First-principles data

Ni4 Y3 Zn2 (space group Amm2), compare: mixture by LDA against the same mixture relaxed again => ΔE_LDA vs. competing-phase mixture 48 meV/atom
Bi3 Sc4 Se1 (space group Cmmm), compare: mixture by LDA against the same mixture relaxed again => ΔE_LDA vs. competing-phase mixture 40 meV/atom
Mo6 Nd1 Te8 (space group R-3), compare: mixture by LDA against the same mixture => ΔE_LDA vs. competing-phase mixture 36 meV/atom